Q: What does LAK give for rock-salt ScN (Fm-3m)?
A: The Poisson's ratio (Hill average) is 0.195, the longitudinal speed of sound in a polycrystal is 10.38 km/s, the transverse speed of sound in a polycrystal is 6.388 km/s and the elastic Debye temperature is 926.5 K.
In experiments on it, the Debye temperature is 721 K.

Task: estimate the r2SCAN result for Ba2YNbO6 (Fm-3m).
Answer: Poisson's ratio (Hill average) 0.259, longitudinal speed of sound in a polycrystal 6.565 km/s, transverse speed of sound in a polycrystal 3.745 km/s and elastic Debye temperature 501.0 K

Task: estimate the PBEsol result for Co4AlLiSe8 (F-43m).
Answer: Poisson's ratio (Hill average) 0.314, longitudinal speed of sound in a polycrystal 4.744 km/s, transverse speed of sound in a polycrystal 2.471 km/s and elastic Debye temperature 313.1 K

Task: estimate the LDA result for cubic perovskite BaLiH3.
Answer: Poisson's ratio (Hill average) 0.123, longitudinal speed of sound in a polycrystal 5.080 km/s, transverse speed of sound in a polycrystal 3.329 km/s and elastic Debye temperature 476.1 K